First-principles data

We ran dielectric-dependent range-separated hybrid r²SCAN on a missing W atom next to an adsorbed H atom in unsupported monolayer 2H-WSe2 and found that its charge state with the lowest formation energy at midgap EF is 0.00 e, its highest thermodynamically stable charge state is 1 e and its stable charge state, min. is -2 e.
We ran r²SCAN+rVV10 on B adatom on a freestanding h-BN monolayer and found that its charge state with the lowest formation energy at midgap EF is 0.00 e.